| formula | system | theory | remark | result |
|---|---|---|---|---|
| reaction Rh(CH3C(O)CHC(CH2)O)(cod)* → Rh(cod)* + CH3C(O)CHC(CH2)O* on Rh(111) | cod: 1,5-cyclooctadiene | RPBE//rev-vdW-DF2 | - | forward activation barrier from the adsorbed reactant 0.10 eV |
| clean β-Si3N4(0001) slab | surface N atom (bonded to 2 Si, and to O of the adsorbate; 0.3 Å below the adsorbate-free surface's top heavy atom) beside intact adsorbed O2, coverage 0.67 per nm² | r²SCAN on r²SCAN+rVV10 geometries | the surface is metastable, as it has a lower form; at best metastable, as a reacted form is lower | ground-state q_Bader(N) -1.30 e; Bader charge of N with the core hole (hole charge included) -1.08 e |